Simulation summary

Within HSE06, the (110) surface of CaPtH4 (space group Immm) (12.0 Å film) is found to have a calculated smallest valence-to-conduction band gap at the same k-point of 3.155 eV.